Calculated properties

YbPtSb (110) surface (F-43m), 9.2 Å film; HSE06 hybrid DFT; density of states within about 0.2 eV of the Fermi level: 0.515 states/eV per atom
ScNi₂Ga (Fm-3m); WC; density of states within about 0.2 eV of the Fermi level: 0.602 states/eV per atom; mean Fermi velocity: 4.758 10⁵ m/s
Zr₄RhGe (100) surface (I422), 6.5 Å film; r2SCAN+SOC; density of states within about 0.2 eV of the Fermi level: 1.023 states/eV per atom
Ag₃SeF₂ (010) surface (Immm), 10.3 Å film; DFT-LDA; density of states within about 0.2 eV of the Fermi level: 0.291 states/eV per atom